According to HSE06 hybrid DFT, Fe7Co2Al3 (Immm) (Immm order with 33% unlike pairs) (remark: doubtful: it includes the strain energy of another functional's geometry) has an energy relative to the Immm order with 67% unlike pairs of -44.05 meV/atom.